Simulation summary

We ran OFR2 on F substituting for B in VB2 in P-3m1 (1 in 36) (remark: doubtful: it includes the strain energy of another functional's geometry) and found that its ΔE_sub is 2.80 eV.
When the (100) surface of Nb2Ni in I4/mcm (9.2 Å film) is calculated with DFT-PBEsol, the density of states within about 0.2 eV of the Fermi energy is 1.217 states/eV per atom.
We ran rev-vdW-DF2 on AlCdCl4 in P-1 (remark: doubtful) and found that its harmonic average of the effective mass of holes over crystal directions is 2.457 mₑ.
When the Cd2HgO3(11-20) surface in R-3m (d_slab = 6.8 Å) is calculated with DFT-HSE06, the conduction band minimum below the vacuum level is 4.02 eV.
We ran DFT-PBEsol on a neutral Hf vacancy in Hf3Ni4Si2 in P31m (27-atom cell, from the pure elements) and found that its E_f is 3.68 eV.
We ran DFT (LDA) on a neutral In vacancy (site 2 of 2) in Mg5In4Ga in P4/mmm (40-atom cell, from the pure elements) (remark: doubtful: it includes the strain energy of another functional's geometry) and found that its E_f is 0.93 eV.
When an Al substitutional on Sn in Ge2O7SnZn in C2 (substitution level 1/4) is calculated with DFT-r2SCAN, the unit-cell parameter a is 6.583 Å, the cell length b is 8.368 Å, the unit-cell parameter c is 4.904 Å, the doped-site bond distance d_avg, averaged over the 6 nearest neighbours is 1.910 Å and the change in average atomic volume is -2.747 %.
When Br2CsORb3 in Immm is calculated with DFT-r2SCAN, the formation energy from the elements is -1.65 eV atom⁻¹.
When a vanadium substitutional on Ti in Ga4MnTi in P4/mmm (substitution level 1/4) is calculated with r²SCAN+rVV10 (remark: doubtful: the cells may be in different spin or electronic states, so their differences needn't come from the stated change), the ΔE_sub is 0.10 eV.
When a Ti substitutional on Mn (next to 6 Mn and 8 V) in AlMn3V2 in P4/mmm (substitution level 1/12) is calculated with SevenNet-l3i5 (machine-learned potential), the ΔE_sub is 1.18 eV.
When Pd2PtSc4Zn in C2/m is calculated with DFT-r2SCAN, the computed energy band gap is 0.00 eV.
We ran DFT-HSE06 on the NiO4Te(110) surface in Imma (d_slab = 6.4 Å) (remark: not the ground state) and found that its conduction band minimum below the vacuum level is 5.33 eV.
We ran SevenNet-l3i5 (machine-learned potential) on Co2Sn3 in P63/mmc and found that its lowest optical-branch frequency at the BZ center (negative for an imaginary mode) is 50.49 cm^-1.
We ran rVV10 on a neutral Se vacancy (site 4 of 5) in ZrSn4Se10 in P-3m1 (45-atom cell, from the pure elements) and found that its E_f is 0.88 eV.
We ran BEEF-vdW on C2Fe7In in Fm-3m and found that its density of states within about 0.4 eV of the Fermi energy is 1.125 states/eV per atom, its spin polarization near the Fermi level is -46.68 %, its largest normal-mode wavenumber at the simulation cell's Brillouin-zone center is 628.5 cm^-1 and its maximum spin magnetic moment on a single atom is 3.090 μ_B.
We ran DFT-PBEsol on HfOTi2 in Cmmm and found that its formation energy from the elements is -1.52 eV atom⁻¹.